Within LAK with a full core hole on r²SCAN geometries, an O atom (of a hydroxyl; neighbours Zn at 2.03 Å (which has 4 O), Zn at 2.07 Å (5 O), In at 2.35 Å (6 O); H at 0.970 Å; 0.97 Å from the defect) at interstitial H (charge +1; as a hydroxyl; nearest metals In at 2.5 Å, Zn at 2.5 Å, Zn at 2.5 Å, Ga at 2.8 Å and Zn at 3.1 Å) in InGaZnO<sub>4</sub> (amorphous) (remark: such values missed their lab check; a learned potential made the glass) is found to have a shift of the onset of the O K-edge absorption (relative to the same atom without the defect) of 2.06 eV and a shift of the centroid of the O K-edge absorption (relative to the same atom without the defect) of 0.80 eV. An O atom (of a hydroxyl; neighbours Ga at 1.88 Å (which has 5 O), Zn at 1.90 Å (4 O); H at 0.989 Å; 0.99 Å from the defect) at interstitial H (charge +1; as a hydroxyl; nearest metals Ga at 2.4 Å, Zn at 2.5 Å, Zn at 2.6 Å, Ga at 2.7 Å and Ga at 3.0 Å) in amorphous GaZnO_x (Ga/Zn = 2/1) was studied in r²SCAN with a full core hole (remark: such values missed their lab check; a learned potential made the glass; includes a lasting rearrangement of the glass), where its shift of the onset of the O K-edge absorption (relative to the same atom without the defect) equals 1.43 eV and its shift of the centroid of the O K-edge absorption (relative to the same atom without the defect) equals 1.17 eV.